optB86b-vdW predicts that KNaTaNbO6 [#160] (remark: doubtful: it includes the strain energy of another functional's geometry) has a K2TaNbO6–Na2TaNbO6 mixing energy (R3m endmembers as reference) of 2.983 meV atom⁻¹.